Simulation summary

crystal & space group & method & remark & enthalpy of mixing ΔH$_{mix}$ from the P4/mmm end members Ti$_2$MoNi and Al$_2$MoNi [meV atom⁻¹] \\
\hline
Ti$_5$AlMo$_3$Ni$_3$ & Cmm2 & HISS & doubtful: the cell and its end members may not have kept one structure & 3.422 \\